| formula | space group | system | theory | remark | isotropic part of the ¹³⁹La hyperfine tensor [MHz] | b(¹³⁹La) (A∥ = a_iso + 2b) [MHz] |
|---|---|---|---|---|---|---|
| hexagonal La2O3 | P-3m1 | Si_La–O_i pair, charge +2, spin 1/2, about Cs symmetry, nucleus: La with 8 O at 2.31 to 3.20 Å, 2.59 Å from the atom with the most spin, mean of 2 alike | HSE06 | the isotropic part lacks core polarization | -5.49 | 2.88 |